First-principles data

Compound, Case, Theory, Remark, Result
reduced-density amorphous InGaZnO4 (ρ = 5.24 g cm⁻³), "Ga atom (bonded to 4 O; 3.81 Å from the defect) at interstitial H (charge +1; as a hydroxyl; nearest metals Ga at 2.4 Å, Ga at 2.5 Å, Ga at 2.5 Å, Ga at 2.6 Å and Zn at 2.8 Å)", r2SCAN meta-GGA, "not checked against measurements; a learned potential made the glass; without the cell's charged background, about 0.2 eV higher per unit of positive charge; with the core hole its sign may differ", initial-state Ga 1s binding-energy shift (relative to its element's mean in the defect-free film) 0.08 eV; initial-state Ga 1s binding-energy shift (relative to the same atom without the defect) 0.03 eV
amorphous SiO2 with 4.1 OH per nm², "reaction O-H* + MoO2Cl2 → O-MoO2Cl* + HCl at a full inhibitor layer of HCOOH (bound by HCOOH + OH* → CHO2* + H2O; 4.1 per nm²), less one molecule per cell,, 1.45 nm² cell, gas at 10 Pa", transition-state theory on HSE06-D3(BJ)//r2SCAN+rVV10, not checked against measurements; one patch of a glass that a learned potential made; the slab has a lower form; with estimated vibrations, Arrhenius activation energy of the reaction from the adsorbed state (400 °C) 1.50 eV; log10 of the rate constant of the reaction from the adsorbed state in s⁻¹ (400 °C) 2.0; log10 of the reverse rate constant in s⁻¹ (400 °C) 8.7; Arrhenius activation energy of desorption of the gaseous product (400 °C) 0.42 eV; log10 of the rate constant of desorption of the gaseous product in s⁻¹ (400 °C) 12.6; log10 of the reaction probability per collision (400 °C) -7.7